Simulation summary

When C substituting for Si at the coincidence interface of Si-terminated NiSi2(111) with Si-terminated 3C-SiC(111) (substituting on the most compressed Si site, one solute atom per 1.13 nm², matched at 9:13 surface cells, rotated by 13.9°, SiC strained by 2.9% and 2.9%) is calculated with r2SCAN (remark: not checked against measurements; an idealized interface, with no sites tried inside the SiC; the solute relaxes over 1 Å off that site), the segregation energy from its most stable form, off the lattice sites beside an empty Si site, in bulk NiSi2 (negative if bound) is 0.16 eV.
We ran r2SCAN on C substituting for Si at the coincidence interface of Si-terminated NiSi2(111) with Ti-terminated TiN(111) (substituting on the most compressed Si site, one solute atom per 0.88 nm², matched at 7:12 surface cells, rotated by 10.9°, TiN strained by -2.8% and -2.8%) (remark: not checked against measurements; an idealized interface, with no sites tried inside the TiN; the solute relaxes over 1 Å off that site) and found that its segregation energy from its most stable form, off the lattice sites beside an empty Si site, in bulk NiSi2 (negative if bound) is -1.13 eV.